Computed values

* α-cristobalite SiO$_{2}$(101) slab with 4.9 single Si–OH groups per square nanometer of surface, reaction O-Zr(C5H5)(NMe2)(OH)* + H2O → O-Zr(C5H5)(OH)2* + HNMe2 (co-reactant's ligand exchange; following O-H* + ZrCp(NMe2)3 → O-Zr(C5H5)(NMe2)2* + HNMe2 and then O-Zr(C5H5)(NMe2)2* + H2O → O-Zr(C5H5)(NMe2)(OH)* + HNMe2; the grafted Zr is bonded to one O of the surface), slab area 1.63 nm² per cell: transition-state theory on RPBE//r2SCAN+rVV10 (remark: r2SCAN+rVV10 missed its lab check on barriers; this method's largest rise lies between other states) log10 reaction rate (s⁻¹ per free site, from the gas, 1 Torr, 400 °C) 2.5, log10(k/s⁻¹) from the adsorbed state at 100 °C 11.3